DFT results

Formula  Symmetry  Method  Result
monoclinic C$_{14}$H$_{20}$Br$_{2}$O$_{2}$  P2$_{1}$/c  r2SCAN+rVV10  first-neighbor distance r(C–H) 1.08 Å; first-neighbor distance r(C–O) 1.35 Å; smallest carbon–carbon separation d$_{min}$ 1.39 Å; first-neighbor distance r(C–Br) 1.89 Å
orthorhombic KAuThSe$_{3}$  Cmcm  r2SCAN+rVV10  first-neighbor distance r(Au–Se) 2.59 Å; first-neighbor distance r(Th–Se) 2.94 Å; first-neighbor distance r(K–Se) 3.29 Å
EuGdCuO4  I4mm  r2SCAN  first-neighbor distance r(Cu–O) 1.94 Å; first-neighbor distance r(Gd–O) 2.26 Å; first-neighbor distance r(Eu–O) 2.30 Å
BaRuSn4  I4/mcm  r2SCAN  first-neighbor distance r(Ru–Sn) 2.81 Å; first-neighbor distance r(Ba–Sn) 3.61 Å
Fr2LiYbI6  Fm-3m  r2SCAN+rVV10  first-neighbor distance r(Li–I) 2.94 Å; first-neighbor distance r(Yb–I) 2.99 Å; first-neighbor distance r(Fr–I) 4.19 Å
rhombohedral LiCdN  R3m  r2SCAN  smallest nitrogen–nitrogen separation d$_{min}$ 1.18 Å; first-neighbor distance r(Li–N) 2.09 Å; smallest cadmium–cadmium separation d$_{min}$ 2.98 Å
AgBrF5  P-1  r2SCAN+rVV10  first-neighbor distance r(Br–F) 1.84 Å; first-neighbor distance r(Ag–F) 2.04 Å
tetragonal Sc$_{5}$Fe$_{2}$Ag  I4/mcm  r2SCAN  smallest iron–iron separation d$_{min}$ 2.44 Å; first-neighbor distance r(Sc–Fe) 2.69 Å; first-neighbor distance r(Sc–Ag) 3.03 Å